First-principles data

Formula & Space group & Case & Functional & Remark & Result \\
\hline
F/RuAl(110), CsCl-type substrate, F coverage of 8.0 atoms/nm² after random deposition and anneal & - & mean of 2 samples, 101 Å² surface cell & r²SCAN + Boltzmann transport & this method missed its lab check on pure metals & degree of diffuse electron scattering, 1 - p (0 when purely specular) 0.747; resistivity size-effect coefficient per surface, Δρ × t, thick-film limit, average over current directions 8.15 μΩ cm nm; Δρ·d per surface, thick-film limit, I ∥ [001] 3.99 μΩ cm nm; Δρ·d per surface, thick-film limit, I ∥ [1$\bar{1}$0] 12.30 μΩ cm nm \\
Ru & P63/mmc & free-standing 1.07 nm thick (0001) film, 5 atomic layers, with 7.9 H atoms/nm² adsorbed in an ordered layer on the top face, 300 K, current along [11-20] & RPBE on rescaled r²SCAN geometries & not checked against measurements & ballistic conductance per unit width at E − E$_{F}$ = -0.2 eV 18.7 G₀/nm; ballistic conductance per unit width at E − E$_{F}$ = -0.1 eV 20.5 G₀/nm; ballistic conductance per unit width at E − E$_{F}$ = +0.1 eV 21.4 G₀/nm; ballistic conductance per unit width at E − E$_{F}$ = +0.2 eV 21.5 G₀/nm \\